Computed values

r2SCAN meta-GGA predicts that YNbAl in P4/nmm has a formation energy of -0.27 eV per atom.

r2SCAN meta-GGA predicts that RhPuF6 in R-3 has a site moments (Rh) of 0.07 μB and a site moments (Pu) of 4.33 μB.

r²SCAN+rVV10 gives AgAuTe2 in C2/m a states at Fermi level with spin-orbit coupling of 0.37 per eV per atom.

r2SCAN meta-GGA predicts that FeNi in P63/mmc has an electrons per atom (filled shells, Fe 3d) of 6.7, a band centre from the Fermi level (filled shells, Fe 3d) of -2.88 eV, an electrons per atom (filled shells, Ni 3d) of 8.8 and a band centre from the Fermi level (filled shells, Ni 3d) of -2.36 eV.

r2SCAN meta-GGA gives Dy4RhIn in F-43m a bulk modulus of 67 GPa.

r2SCAN meta-GGA gives Ti6RhTe2 in P-62m a formation energy of -0.54 eV per atom.

r2SCAN meta-GGA predicts that TiTa5Ir2 in P-4m2 has a reflectance (450 nm) of 66 %, a reflectance (550 nm) of 63 %, a reflectance (633 nm) of 62 % and a reflectance (650 nm) of 62 %.

r2SCAN meta-GGA predicts that NiRh2Pd2 in P-3m1 has a calculated band gap of 0.00 eV.

r2SCAN meta-GGA predicts that Y2MgRh2 in C2/c has a nearest neighbours (Mg–Rh) of 2.64 Å and a nearest neighbours (Y–Rh) of 2.90 Å.

r²SCAN+U predicts that Sr3LaBiCu2HgO10 in P1 has a quadrupole coupling size (Bi) of 441 MHz and a highest NQR line (Bi) of 71.5 MHz.

r2SCAN meta-GGA predicts that Pt5SiBi in P4/mmm (remark: elastically unstable) has a density of 17.2 g/cm³.

r2SCAN meta-GGA predicts that AgMgPdF6 in C2/c has a bulk over shear modulus of 3.04, a longitudinal sound speed of 3.94 km/s, a transverse sound speed of 1.88 km/s, a mean sound speed of 2.12 km/s, a Debye temperature of 263 K and a minimum lattice thermal conductivity of 0.74 W/(m K).

r2SCAN meta-GGA gives Mg2PdAl6 in P-3m1 a quadrupole coupling size (Pd) of 45.9 MHz, a highest NQR line (Pd) of 13.8 MHz, a field gradient Vzz (Al) of 0.87 ×10²¹ V/m², a field gradient's asymmetry (Al) of 0.42, a quadrupole coupling size (Al) of 3.08 MHz and a highest NQR line (Al) of 0.895 MHz.

HSE06 hybrid DFT gives Y2InCl7 in Pnma a calculated band gap of 4.70 eV.

r2SCAN meta-GGA gives Ce2CmO6 in P-3m1 a reflectance (450 nm) of 31 %, a reflectance (550 nm) of 27 %, a reflectance (633 nm) of 26 % and a reflectance (650 nm) of 26 %.

r2SCAN meta-GGA predicts that Mg4Zn3Sb2O12 in C2/c has an elastic constant (C11) of 221 GPa, an elastic constant (C12) of 112 GPa, an elastic constant (C13) of 113 GPa, an elastic constant (C22) of 214 GPa, an elastic constant (C23) of 110 GPa and an elastic constant (C33) of 207 GPa.

r²SCAN+rVV10 predicts that Na2Ba2BiSb in P-6m2 has a formation energy of -0.98 eV per atom.

r2SCAN meta-GGA predicts that MgIn2P2 in P63/mmc has a shear modulus of 35.2 GPa, a Young's modulus of 89.0 GPa, a Poisson ratio of 0.27, a density of 4.60 g/cm³, a hydrostatic bulk modulus of 63.3 GPa and a universal anisotropy index of 0.29.

r2SCAN meta-GGA gives NaPdInF6 in P-31c an electrons per atom (filled shells, F 2p) of 5.6 and a band centre from the valence band top (filled shells, F 2p) of -3.35 eV.

r2SCAN meta-GGA gives HfZrTiNi2Pd2As4 in Pm a mean Bader basin volume (Hf) of 13.4 Å³, a mean Bader basin volume (Zr) of 13.5 Å³, a mean Bader basin volume (Ti) of 10.6 Å³, a mean Bader basin volume (Ni) of 12.5 Å³, a mean Bader basin volume (Pd) of 18.2 Å³ and a mean Bader basin volume (As) of 20.6 Å³.

r2SCAN meta-GGA predicts that AgCd3Hf3F20 in P63/m has a nearest neighbours (Hf–F) of 1.99 Å, a nearest neighbours (Ag–F) of 2.09 Å and a nearest neighbours (Cd–F) of 2.20 Å.

r2SCAN meta-GGA gives SrPdGa4 in Cmcm a resistivity times mean free path along worst axis of 23.3 ×10⁻¹⁶ Ω m².

r2SCAN meta-GGA predicts that SrNi4P3 in P4/mmm has a field gradient Vzz (Sr) of -2.36 ×10²¹ V/m², a field gradient's asymmetry (Sr) of 0.00, a quadrupole coupling size (Sr) of 17.4 MHz, a highest NQR line (Sr) of 2.90 MHz, a field gradient Vzz (Ni) of -1.53 ×10²¹ V/m² and a field gradient's asymmetry (Ni) of 0.17.

r²SCAN+U gives TlCaCeBr6 in P-31c a sizes of spin moments (with spin-orbit coupling, Ce) of 1.00 μB and a net spin moment (with spin-orbit coupling) of 0.99 μB per formula unit.